freestanding anatase (I41/amd) TiO2 (001) slab with 6 cation layers, 2×2 cell, with 1 × (O replaced by 2 F) on each face per 57 Å² cell
functional: one-shot HSE06 on r²SCAN+rVV10 orbitals and geometries
remark: not checked against measurements; these methods wrongly put other TiO2 phases below rutile
energy relative to the bulk rutile (P42/mnm) phase and free HF and H2O at 0 K: 50.8 meV per cation
energy of the crystal that it was cut from relative to the bulk rutile (P42/mnm) phase: -90.5 meV per cation